Simulation summary

According to r2SCAN, a Zn atom (bonded to 4 O at 1.95 to 2.06 Å) in a-In-Zn-O (cation ratio In:Zn = 1:5) (pristine, quenched model 6) (remark: such values missed their lab check; a learned potential made the glass) has a nuclear quadrupole coupling constant C_Q of ⁶⁷Zn of 21.9 MHz and a η (EFG) of 0.26.

According to r²SCAN+rVV10, rutile TiO2 with 1 In for Ti and 1 Sb for Ti in 16 formula units (lowest arrangement found, stress-free, space group P1, the ideal rutile cell's axes a ≤ b) (remark: this method missed its lab check; the rutile cell can't hold a distortion that may lower it; functionals disagree on whether it's polar; the cell is polar, so this may be a frozen ferroelectric's response; undoped rutile TiO2 comes out much too soft) has a soft-mode frequency along the a axis of 46 cm⁻¹, a soft-mode frequency along the b axis of 46 cm⁻¹, a soft-mode wavenumber along c of 46 cm⁻¹, a relative weight of the soft mode in the phonon part of the permittivity (E ∥ a) of 0.11, a fraction of the b-axis ionic permittivity due to the soft mode of 0.39 and a soft-mode dielectric strength normalised to the sum over all polar phonons (E ∥ c) of 0.56.

According to r²SCAN on HSE06 geometries, Au_Mg in rock-salt magnesia (charge +2, spin 1/2, about D4h symmetry, nucleus: O with 1 Au at 2.02 Å and 5 Mg at 2.15 to 2.26 Å, 2.02 Å from the atom with the most spin, mean of 4 alike) has an e²qQ/h for ¹⁷O of -8.57 MHz and a spin-up minus spin-down electron count in the atom's Voronoi cell of 0.025 electrons.

At the HSE06 level, Tc replacing Hf in monoclinic HfO2 (charge -2, spin 1/2, about C1 symmetry, nucleus: O with 3 Hf at 2.10 to 2.19 Å and 1 Tc at 2.33 Å, 2.33 Å from the atom with the most spin) shows a spin-up minus spin-down p occupation in the atom's PAW sphere of 0.002 electrons.